When orthorhombic Be₂Al₂O₅ (space group C222₁) is calculated with HSE06, the calculated minimum direct band gap is 8.16 eV, the crystallographic density Dx is 3.54 g/cm3 and the E_compound − E_competing phases is 149 meV atom⁻¹. When tetragonal Ge₂VO₆ (space group P4₂/mnm) is calculated with r2SCAN+U, the calculated minimum direct band gap is 1.80 eV and the calculated band gap with SOC is 1.73 eV.